Formula, Case, Theory, Remark, Result
non-crystalline InGaZnO₄ formed by cooling at 3 kelvin per picosecond, "24 In atoms, pristine structure from quench run 5", HSE06 on r2SCAN geometries, "such values missed their lab check, which had only other elements; a learned potential made the glass", mean size of the quadrupole coupling C_Q of ¹¹⁵In (over all) 221 MHz; mean size of the quadrupole coupling C_Q of ¹¹⁵In (over the 14 bonded to 5 O) 235 MHz; mean size of the quadrupole coupling C_Q of ¹¹⁵In (over the 9 bonded to 6 O) 192 MHz
amorphous In-Ga-Zn-O (In:Ga:Zn = 1:1:2), "18 In atoms, pristine structure from quench run 1", r2SCAN meta-GGA, "such values missed their lab check, which had only other elements; a learned potential made the glass", mean size of the quadrupole coupling C_Q of ¹¹⁵In (over all) 201 MHz; mean size of the quadrupole coupling C_Q of ¹¹⁵In (over the 5 bonded to 5 O) 206 MHz; mean size of the quadrupole coupling C_Q of ¹¹⁵In (over the 11 bonded to 6 O) 180 MHz
amorphous In-Ga-Zn oxide (In:Ga:Zn = 3:1:1), defect-free, r2SCAN meta-GGA, "such values missed their lab check, which had only other elements; a learned potential made the glass", mean size of the quadrupole coupling C_Q of ¹¹⁵In (mean over 4 quenched samples) 199 MHz; mean size of the quadrupole coupling C_Q of ¹¹⁵In (lowest of 4 quenched samples) 186 MHz; mean size of the quadrupole coupling C_Q of ¹¹⁵In (highest of 4 quenched samples) 207 MHz; scatter (1σ) of the mean size of the quadrupole coupling C_Q of ¹¹⁵In (over 4 quenched samples) 10 MHz
a-In-Ga-O (cation ratio In:Ga = 1:1), pristine structure, LAK on r2SCAN geometries, "such values missed their lab check, which had only other elements; a learned potential made the glass", mean size of the quadrupole coupling C_Q of ¹¹⁵In (mean over 4 quenched samples) 213 MHz; mean size of the quadrupole coupling C_Q of ¹¹⁵In (lowest of 4 quenched samples) 210 MHz; mean size of the quadrupole coupling C_Q of ¹¹⁵In (highest of 4 quenched samples) 217 MHz; scatter (1σ) of the mean size of the quadrupole coupling C_Q of ¹¹⁵In (over 4 quenched samples) 3 MHz
amorphous In-Ga-Zn-O (In:Ga:Zn = 1:2:1), "18 In atoms, pristine structure from quench run 3", r2SCAN meta-GGA, "such values missed their lab check, which had only other elements; a learned potential made the glass", mean size of the quadrupole coupling C_Q of ¹¹⁵In (over all) 221 MHz; mean size of the quadrupole coupling C_Q of ¹¹⁵In (over the 7 bonded to 5 O) 219 MHz; mean size of the quadrupole coupling C_Q of ¹¹⁵In (over the 11 bonded to 6 O) 222 MHz
amorphous In-Ga-Zn oxide (In:Ga:Zn = 3:1:2), "36 In atoms, defect-free, quenched sample 1", LAK on r2SCAN geometries, "such values missed their lab check, which had only other elements; a learned potential made the glass", mean size of the quadrupole coupling C_Q of ¹¹⁵In (over all) 213 MHz; mean size of the quadrupole coupling C_Q of ¹¹⁵In (over the 19 bonded to 5 O) 222 MHz; mean size of the quadrupole coupling C_Q of ¹¹⁵In (over the 15 bonded to 6 O) 194 MHz
amorphous In-Ga-Zn-O (In:Ga:Zn = 2:1:1), "36 In atoms, pristine structure from quench run 7", LAK on r2SCAN geometries, "such values missed their lab check, which had only other elements; a learned potential made the glass", mean size of the quadrupole coupling C_Q of ¹¹⁵In (over all) 182 MHz; mean size of the quadrupole coupling C_Q of ¹¹⁵In (over the 3 bonded to 4 O) 266 MHz; mean size of the quadrupole coupling C_Q of ¹¹⁵In (over the 17 bonded to 5 O) 170 MHz; mean size of the quadrupole coupling C_Q of ¹¹⁵In (over the 16 bonded to 6 O) 180 MHz
a-In-Zn-O (cation ratio In:Zn = 1:1), pristine structure, LAK on r2SCAN geometries, "such values missed their lab check, which had only other elements; a learned potential made the glass", mean size of the quadrupole coupling C_Q of ¹¹⁵In (mean over 4 quenched samples) 200 MHz; mean size of the quadrupole coupling C_Q of ¹¹⁵In (lowest of 4 quenched samples) 195 MHz; mean size of the quadrupole coupling C_Q of ¹¹⁵In (highest of 4 quenched samples) 203 MHz; scatter (1σ) of the mean size of the quadrupole coupling C_Q of ¹¹⁵In (over 4 quenched samples) 4 MHz
amorphous In-Ga-Zn-O (In:Ga:Zn = 5:1:6), "30 In atoms, pristine structure from quench run 3", HSE06 on r2SCAN geometries, "such values missed their lab check, which had only other elements; a learned potential made the glass", mean size of the quadrupole coupling C_Q of ¹¹⁵In (over all) 232 MHz; mean size of the quadrupole coupling C_Q of ¹¹⁵In (over the 3 bonded to 4 O) 397 MHz; mean size of the quadrupole coupling C_Q of ¹¹⁵In (over the 13 bonded to 5 O) 223 MHz; mean size of the quadrupole coupling C_Q of ¹¹⁵In (over the 14 bonded to 6 O) 206 MHz
amorphous In-Ga-Zn-O (In:Ga:Zn = 4:1:1), "48 In atoms, pristine structure from quench run 1", r2SCAN with semicore states, "such values missed their lab check, which had only other elements; a learned potential made the glass", mean size of the quadrupole coupling C_Q of ¹¹⁵In (over all) 212 MHz; mean size of the quadrupole coupling C_Q of ¹¹⁵In (over the 3 bonded to 4 O) 215 MHz; mean size of the quadrupole coupling C_Q of ¹¹⁵In (over the 24 bonded to 5 O) 219 MHz; mean size of the quadrupole coupling C_Q of ¹¹⁵In (over the 21 bonded to 6 O) 203 MHz